According to r²SCAN+rVV10, a neutral F vacancy in LiSrCuF6 [P312] (27-atom cell) has a net magnetic moment of the simulation cell (spin only) of 5 Bohr magnetons and a largest atomic spin magnetic moment of 1.240 Bohr magnetons.
According to WC, Pb(Bi) in CsBiO2 [C2/c, No. 15] (1/8 substitution) has a net magnetic moment of the simulation cell (spin only) of 1 Bohr magnetons and a largest atomic spin magnetic moment of 0.255 Bohr magnetons.
At the r²SCAN+rVV10 level, Sb substituting for Te (4-fold site) in Ca2NiTe4O10Cl2 [P-1] (1 in 8) (remark: doubtful: the cell isn't fully relaxed) shows a net magnetic moment of the simulation cell (spin only) of 3 Bohr magnetons and a largest atomic spin magnetic moment of 1.621 Bohr magnetons.
According to DFT-LDA, Se(I) (site 1 of 2) in NaTl2BiI6 [R3, No. 146] (1/18 substitution) has a net magnetic moment of the simulation cell (spin only) of 1 Bohr magnetons and a largest atomic spin magnetic moment of 0.175 Bohr magnetons.
According to BEEF-vdW, Cl substituting for O in ScOF [P41212] (12.5% Cl) has a net magnetic moment of the simulation cell (spin only) of 1 Bohr magnetons and a largest atomic spin magnetic moment of 0.362 Bohr magnetons.
According to DFT-LDA, Mo substituting for Ta in wolframite-type ScTaO4 [P2/c] (1 in 4) has a net magnetic moment of the simulation cell (spin only) of 1 Bohr magnetons and a largest atomic spin magnetic moment of 0.682 Bohr magnetons.
According to DFT-LDA, Mn(Cd) (next to 3 S and 3 Se) in PbCd4S3Se2 [C2/m, No. 12] (1/12 substitution) has a net magnetic moment of the simulation cell (spin only) of 5 Bohr magnetons and a largest atomic spin magnetic moment of 4.654 Bohr magnetons.
According to HSE06 hybrid DFT, neutral Ga(As) (site 2 of 8) in In3GaAl4As8 [Cm, No. 8] (calculated in a cell of 32 atoms) (remark: doubtful) has a net magnetic moment of the simulation cell (spin only) of 0.500 Bohr magnetons and a largest atomic spin magnetic moment of 0.088 Bohr magnetons.
According to BLYP, Mg(Cu) in SrCuTaS4 [P21/m, No. 11] (1/4 substitution) has a net magnetic moment of the simulation cell (spin only) of 1 Bohr magnetons and a largest atomic spin magnetic moment of 0.527 Bohr magnetons.
According to r²SCAN+D3(BJ), neutral Br(i) in NbCl3Br [C2/m, No. 12] (calculated in a cell of 30 atoms) has a net magnetic moment of the simulation cell (spin only) of 1 Bohr magnetons and a largest atomic spin magnetic moment of 0.387 Bohr magnetons.
At the r2SCAN meta-GGA level, neutral In(Nb) in a sheet of InNbO3 (calculated in a cell of 30 atoms) shows a net magnetic moment of the simulation cell (spin only) of 2 Bohr magnetons.
According to r2SCAN meta-GGA, a neutral Rb vacancy in Rb2AsOF5 [I4mm] (36-atom cell) has a net magnetic moment of the simulation cell (spin only) of 1 Bohr magnetons and a largest atomic spin magnetic moment of 0.266 Bohr magnetons.